First-principles data

With TPSS, we obtain for WMoS$_{3}$O (No. 1) (remark: doubtful: it includes the strain energy of another functional's geometry) an E$_{form}$ of -0.7 eV per atom. Calculations on Ta$_{2}$NbSe$_{2}$Te$_{4}$ (No. 8) with optB88-vdW yield an E$_{form}$ of -0.5 eV per atom. With r2SCAN meta-GGA, we obtain for Ir3NiSi8 (Pmmm) (remark: doubtful: it includes the strain energy of another functional's geometry) an E$_{form}$ of -0.5 eV per atom. Calculations on NbSn$_{3}$S$_{8}$ (No. 187) with PBE+D3(BJ) yield an E$_{form}$ of -0.5 eV per atom. With PBE+U, we obtain for Cs3Mn8O17 (C2/m) an E$_{form}$ of -1.8 eV per atom. Calculations on MgZn5O6 (Cm) with DFT (PBE) yield an E$_{form}$ of -1.6 eV per atom. Calculations on Li$_{2}$TaSbO$_{6}$ (No. 12) with DFT-LDA yield an E$_{form}$ of -2.5 eV per atom. With PET-OMAD-S (machine-learned potential), we obtain for ZrSiC$_{2}$ (No. 156) an E$_{form}$ of 0.0 eV per atom. With PET-OMat-S (machine-learned potential), we obtain for Ag$_{3}$Pd$_{3}$Sn$_{2}$ (No. 25) an E$_{form}$ of -0.3 eV per atom. With MACE-MPA-0 (machine-learned potential), we obtain for BaCaGa4 (Pmmm) an E$_{form}$ of -0.5 eV per atom. Calculations on SnMgGe$_{2}$N$_{4}$ (No. 8) with DFT-LDA yield an E$_{form}$ of -0.4 eV per atom. With MACE-MPA-0 (machine-learned potential), we obtain for KLaRu$_{2}$O$_{6}$ (No. 123) an E$_{form}$ of -1.8 eV per atom. With PBEsol+D3(BJ), we obtain for Cs$_{2}$AgAuI$_{3}$Cl$_{3}$ (No. 38) (Amm2 order with 67% unlike pairs) (remark: doubtful: it includes the strain energy of another functional's geometry) an E$_{form}$ of -1.1 eV per atom. Calculations on EuAuIn$_{4}$ (No. 63) with PBE+U yield an E$_{form}$ of -0.4 eV per atom. Calculations on GaSc$_{5}$N$_{6}$ (No. 187) with PET-OMat-S (machine-learned potential) yield an E$_{form}$ of -1.6 eV per atom. With DFT (PBEsol), we obtain for GaAg (No. 221) an E$_{form}$ of 0.0 eV per atom.